First-principles data

sapphire (Al2O3), vanadium on the aluminum site, charge -1, spin 3/2, about C3 symmetry, nucleus: Al with 6 O at 1.81 to 1.98 Å, 3.52 Å from the atom with the most spin, mean of 3 alike; PBEsol on HSE06 geometries; ²⁷Al CQ -3.59 MHz; local spin population from Voronoi analysis 0.003 electrons
yttrium adatom on palladium (111); DFT-PBEsol; distance to the closest Pd atom at the transition state for the easiest surface hop 2.47 Å; height above the topmost atom of the clean surface at the saddle point of the lowest-barrier hop 1.93 Å; Bader charge at the saddle point of the lowest-barrier hop 1.47 e; adatom local spin magnetic moment, magnitude, by Hirshfeld analysis at the saddle of the minimum-barrier hop 0.00 Bohr magnetons
reaction MoCp(CO)2(NO)(g) + 21/4 O2(g) → Mo(s) + 4 CO2(g) + 3 CO(g) + 1/2 N2(g) + 5/2 H2O(g); rev-vdW-DF2 (remark: this method missed its lab check, putting depositions too far uphill); ΔE_elec of reaction -20.21 eV; Gibbs reaction energy at 200 °C, all gases at 1 bar each -22.75 eV; Gibbs reaction energy at 300 °C, all gases at 1 bar each -23.27 eV; Gibbs reaction energy at 400 °C, all gases at 1 bar each -23.79 eV
amorphous SiO2 with 4.1 OH per nm², band of the torsion of OH bonded to Si (mixed with the motion of the slab's own bonds; skeletal bend at Si bonded to four O; one mode per cell) at the reacting site before the step O-H* + (O)2Hf(NEtMe)2* → (O)3Hf(NEtMe)* + HNEtMe (earlier: Hf(NEtMe)4 binds at O-H and loses NEtMe as HNEtMe, then the grafted group loses NEtMe as HNEtMe to another O-H), 1.5 nm² cell; r2SCAN+rVV10 (remark: not checked against measurements; one small patch, and a learned potential made the glass; less sure, as it couples to atoms that were held); per-cell infrared absorption intensity for light polarized normal to the surface 18 km/mol
Sn on Ga's site near the interface of amorphous HfO2 on amorphous InGa3Zn2O8, 1.4 Å into the amorphous InGa3Zn2O8 from interface 1, at a site bonded to 5 O; hybrid DFT (HSE06) (remark: one site in one model); total spin moment in charge state +1 0.00 Bohr magnetons; distance from the Sn atom to its nearest bonded neighbor, O, in the +1 charge state 2.024 Å; IAO partial charge on Sn (charge state +1) 1.70 e
amorphous ternary oxide containing indium and gallium in a mole ratio of 1 to 5, O atom (neighbours Ga at 1.87 Å (which has 3 O), In at 2.13 Å (5 O), Ga at 2.15 Å (5 O), In at 2.23 Å (5 O); 3.27 Å from the defect) at an O vacancy holding one H (charge 0; as H on metal; the missing O was bonded to 1 In and 2 Ga; nearest metals Ga at 1.7 Å, In at 1.9 Å, Ga at 2.3 Å, Ga at 3.3 Å and In at 3.4 Å); DFT (r2SCAN) (remark: not checked against measurements; a learned potential made the glass; this form is never the stable one in HSE06); A_iso(¹⁷O) -78.0 MHz; smallest-magnitude ¹⁷O A-tensor principal component -66.0 MHz; ¹⁷O hyperfine coupling Ayy (intermediate-magnitude principal value) -66.0 MHz; ¹⁷O hyperfine principal value (largest in magnitude) -103 MHz
amorphous ternary oxide containing gallium and zinc in a mole ratio of 1 to 1, O atom (bonded to 2 Ga and 2 Zn; to 2 Ga and 1 Zn without the defect; 3.12 Å from the defect) at an O vacancy (charge +2; the missing O was bonded to 1 Ga and 2 Zn; nearest metals Zn at 2.5 Å, Zn at 2.5 Å, Ga at 2.8 Å, Ga at 3.1 Å and Ga at 3.4 Å); LAK on r2SCAN geometries (remark: such values missed their lab check; a learned potential made the glass; includes a lasting rearrangement of the glass); NQCC C_Q for ¹⁷O -2.56 MHz
hydroxylated monoclinic HfO2(-111), with 2.3 terminal OH and 2.3 bridging OH per nm², W atom (bonded to 4 N, and to O of the surface) of intact adsorbed W(NtBu)2(NMe2)2, coverage 0.57 per nm²; PBEsol ΔSCF on r2SCAN+rVV10 geometries (remark: not checked against measurements; at best metastable, as a reacted form is lower; less sure for a transition metal in a compound); core-level W 4f7/2 binding-energy shift (relative to W bonded to 4 N in gaseous W(NtBu)2(NMe2)2) 0.34 eV